First-principles data

Calculations on the PPd8Si2(110) surface (C2/m, monoclinic) (7.7 Å film) with GGA-PBEsol yield a WF of 4.63 eV.

Calculations on Hf-site Ti (Ti_Hf) (site 2 of 3) in C5Hf6 (R-3m, rhombohedral) (1 in 18) with HISS yield an electronic density of states near the Fermi level (within about 0.4 eV) of 0.315 states/eV per atom.